[HSE] Cs2Sn2PSb (space group P3m1) (remark: without LO-TO splitting): highest phonon wavenumber at q = 0 (without LO–TO splitting) = 260 cm⁻¹
[MACE-MPA-0 (machine-learned potential)] orthorhombic ordered LaAl0.5Ga0.5 (space group Amm2, No. 38) (remark: without LO-TO splitting): highest phonon wavenumber at q = 0 (without LO–TO splitting) = 208 cm⁻¹
[PET-MAD-S 1.6 (machine-learned potential)] rhombohedral Nb2Ni3Co (space group R-3m, No. 166), at 7.5 GPa (remark: without LO-TO splitting): highest phonon wavenumber at q = 0 (without LO–TO splitting) = 400 cm⁻¹
[r²SCAN] rhombohedral SrInGaSnO6 (space group R3, No. 146), on the lattice of SrAlInSnO6 (remark: without LO-TO splitting): highest phonon wavenumber at q = 0 (without LO–TO splitting) = 702 cm⁻¹
[PET-OMAD-S+D3(BJ) (machine-learned potential)] BeZn4S5 (space group I-4m2) (remark: without LO-TO splitting): highest phonon wavenumber at q = 0 (without LO–TO splitting) = 577 cm⁻¹
[PET-OMat-S (machine-learned potential)] rhombohedral In3BPSb3 (space group R3m, No. 160), on the lattice of In3BAsSb3 (remark: without LO-TO splitting): highest phonon wavenumber at q = 0 (without LO–TO splitting) = 498 cm⁻¹
[GGA-PBEsol] monoclinic AgCuGa2Te3S (space group Cm, No. 8), -1.5% biaxial strain in the (001) plane (remark: without LO-TO splitting): highest phonon wavenumber at q = 0 (without LO–TO splitting) = 314 cm⁻¹
[GGA-PBEsol] tetragonal AlPd2 (space group I4/mmm, No. 139), on the lattice of AlAu2 (remark: without LO-TO splitting): highest phonon wavenumber at q = 0 (without LO–TO splitting) = 187 cm⁻¹
[GGA-PBEsol] TaCu3 (space group Fm-3m) (remark: without LO-TO splitting): highest phonon wavenumber at q = 0 (without LO–TO splitting) = 223 cm⁻¹
[HSE] cubic In4Co4BiSb3 (space group P-43m, No. 215) (remark: without LO-TO splitting): highest phonon wavenumber at q = 0 (without LO–TO splitting) = 197 cm⁻¹
[PET-OMat-S (machine-learned potential)] Pb3CdSnS5 (space group R3m), +0.5% uniaxial strain along [0001] (remark: without LO-TO splitting): highest phonon wavenumber at q = 0 (without LO–TO splitting) = 240 cm⁻¹
[HSE] CoRh7 (space group Fm-3m) (remark: not the ground state; without LO-TO splitting): highest phonon wavenumber at q = 0 (without LO–TO splitting) = 252 cm⁻¹